Simulation summary

Calculations on HCoS2 (Cmcm) with DFT-PBEsol yield a cell volume per atom of 13.4 Å^3/atom.
With DFT-PBE, we obtain for TaSiC2 (Pm) a ⟨dNN⟩ (Ta site, 4-fold coordination) of 2.093 Å.